formula & space group & case & functional & remark & highest phonon wavenumber at q = 0 (without LO–TO splitting) [cm⁻¹] \\
\hline
Nb₄Cr & I4/m, no. 87 & - & PET-OMat-S (machine-learned potential) & without LO-TO splitting & 226 \\
C5H4N2O3S2 & P-1 & at 1.5 GPa & rVV10 & without LO-TO splitting & 3408 \\
SrZrIrAl & F4̄3m, no. 216 & - & WC & without LO-TO splitting & 262 \\
TiZrCN & P4mm & - & PET-OMat-S (machine-learned potential) & without LO-TO splitting & 679 \\